First-principles data

HISS predicts that O-deficient site (V_O) with 2 F added, close to the a-HfO2/a-SiO2 interface (5.5 Å into the a-SiO2 from interface 1) (remark: one site in one model; not checked against measurements) has a binding energy against dissociation into 2 free F atoms (positive = bound), with charge 0 conserved of 9.53 eV, a total energy gain from adding 2 free F atoms, with the Fermi level at the top of the valence band of amorphous HfO2 of 5.67 eV, an energy released on binding 2 free F atoms, for E_F at mid-gap of amorphous HfO2 of 9.53 eV and a total energy gain from adding 2 free F atoms, with the Fermi level at the bottom of the conduction band of amorphous HfO2 of 9.53 eV.